Calculated properties

thermal ALD of TaN on N-terminated ε-TaN(10-11) from Ta(CH3)3Cl2, then NH3, then H2, doses: 10 Pa for 2 s then 100 Pa for 10 s then 100 Pa for 10 s, with 5 s purges
functional: a mean-field microkinetic model on RPBE//rev-vdW-DF2 (worse than guessing on published processes)
remark: this model missed its lab check; the model lacks some of a nitride's states, so a lack of growth may be false; growth from the precursor alone may be false; the model has no sink for the precursor's carbon, so any that stays limits growth; no growth of TaN; that may be false, as this functional puts deposition too far uphill; the amount may depend on the film's assumed reach
net growth per cycle of nitrogen at a deposition temperature of 400 °C: 0.13 atoms/nm²
net growth per cycle of tantalum at a deposition temperature of 400 °C: 0.13 atoms/nm²

thermal ABC-type ALD of TiN (A = TiCl4, B = NH3, C = H2) on N/Ti-terminated TiN(100), doses: 10 Pa for 2 s then 100 Pa for 10 s then 100 Pa for 10 s, with 5 s purges
functional: a mean-field microkinetic model on optB88-vdW//rev-vdW-DF2 (worse than guessing on published processes)
remark: this model missed its lab check; the model lacks some of a nitride's states, so a lack of growth may be false; no growth of TiN; that may be false, as this functional puts deposition too far uphill
net growth per cycle of nitrogen at a deposition temperature of 100 °C: 0.00 atoms/nm²
net growth per cycle of titanium at a deposition temperature of 100 °C: 0.00 atoms/nm²
net growth per cycle of nitrogen at a deposition temperature of 200 °C: 0.00 atoms/nm²
net growth per cycle of titanium at a deposition temperature of 200 °C: 0.00 atoms/nm²
net growth per cycle of nitrogen at a deposition temperature of 300 °C: 0.00 atoms/nm²
net growth per cycle of titanium at a deposition temperature of 300 °C: 0.00 atoms/nm²